Simulation summary

m-hafnium oxide, substitutional Sc impurity at the Hf site, total magnetic moment 1 μB for q = 0 and 0 μB for q = -1 by DD-r2SCAN (remark: the same atoms are lower as another defect; the host also self-traps holes; such values missed their lab check) → E_abs for hole photoemission to the valence band from q = 0 (vertical) 2.44 eV